DFT results

the reaction cyclo[C(CH2CH3)(O)CCCHCH]* → cyclo[C(CH2CH3)(O)CCCCH]* + H* on Ru(10-15) was studied in RPBE//rev-vdW-DF2 (remark: not checked against measurements), where its ΔE of reaction with adsorbates at infinite separation equals 0.09 eV.